r2SCAN run on orthorhombic LiCuMnO4 [Imma, No. 74] finished: maximum local magnetic moment = 2.52 μ_B, saturation magnetization = 0.17 T, ferromagnetic stabilization energy relative to the lowest competing magnetic order = -76 meV per magnetic atom